DFT results

When Zr2Pt2InSb (zirconium platinum indium antimonide) (I-42d, tetragonal) is calculated with r2SCAN, the quadrupole coupling size (In) is 11.2 MHz, the highest NQR line (In) is 1.86 MHz, the field gradient Vzz (Sb) is 1.86 ×10²¹ V/m², the field gradient's asymmetry (Sb) is 0.00, the quadrupole coupling size (Sb) is 24.4 MHz and the highest NQR line (Sb) is 7.33 MHz.
We ran r²SCAN+rVV10 on C16H21AlClN (P-1) and found that its quadrupole coupling size (Al) is 25.3 MHz, its highest NQR line (Al) is 7.29 MHz, its field gradient Vzz (Cl) is 9.02 ×10²¹ V/m², its field gradient's asymmetry (Cl) is 0.18, its quadrupole coupling size (Cl) is 17.8 MHz and its highest NQR line (Cl) is 8.96 MHz.